Calculations on the etch step (*N)2(*NH)Ge(NH2) + HF(g) → (*N)2(*NH)GeF + NH3(g) (HF replacing NH2; Ge in place of the reacting Si atom) on (0001) face of beta-Si₃N₄ carrying 6.0 NH₂ and 6.0 NH groups per square nanometer (1.50 nm² surface cell) with r²SCAN+rVV10 (remark: the saddle covers only a later part of the step; charges from the smooth valence density) yield a Bader charge of the reacting Ge atom at the transition state of 2.26 e, a Bader charge of the reacting N atom at the transition state of -1.26 e, a Bader charge of the reacting F atom at the transition state of -0.76 e and a Bader charge of the reacting H atom at the transition state of 0.42 e.